Calculated properties

Al<sub>3</sub>Ta [I4/mmm, #139], interstitial tantalum, Ta–Al split dumbbell centred on an Al site, aligned close to ⟨001⟩, Al3Ti-type (D0_22) structure by RPBE + dilute-defect thermodynamics with r2SCAN vibrations (remark: not checked against measurements) -> log10 of the equilibrium concentration per lattice site at 400 °C (stoichiometric crystal) -44.3, log10 of the equilibrium concentration per lattice site at 400 °C (0.2 at.% excess Al) -49.9, log10 of the equilibrium concentration per lattice site at 400 °C (0.2 at.% excess Ta) -40.1